Simulation summary

When the reaction P-O + HCl → P-Cl + H-O of one molecule with one P-O bond in phosphosilicate glass (PSG) with P:Si = 1:8 (Si32P4O74 model) (one scissile bond of 1.6 Å selected for a low-lying transition state, with 4 O around the target P and 2 P around the leaving O, whose other bond is at 133° to it) is calculated with r2SCAN on r2SCAN+rVV10 geometries (remark: the same calculation in r2SCAN+rVV10 missed its lab check on reaction energies; the glass is a bond-switching model), the product-state energy with the free molecule plus empty glass as the zero of energy (negative = more stable) is 1.08 eV. We ran HSE06 on r2SCAN geometries on an O atom (neighbours Zn at 1.93 Å (which has 4 O), In at 2.09 Å (6 O), In at 2.22 Å (6 O); 3.24 Å from the defect) at an O vacancy (charge +1; the missing O was bonded to 1 In and 2 Zn; nearest metals Zn at 1.9 Å, In at 2.0 Å, Zn at 2.4 Å, Zn at 2.8 Å and In at 3.4 Å) in amorphous InGaZnO_x (In/Ga/Zn molar ratio 1/1/2) (remark: not checked against measurements; a learned potential made the glass; this form is never the stable one in HSE06) and found that its oxygen-17 isotropic hyperfine coupling (HFC) is -39.7 MHz, its oxygen-17 principal hyperfine parameter A of smallest magnitude is -28.6 MHz, its principal value of A(¹⁷O) with the second-largest magnitude is -28.8 MHz and its ¹⁷O HFC tensor principal value of greatest magnitude is -61.8 MHz.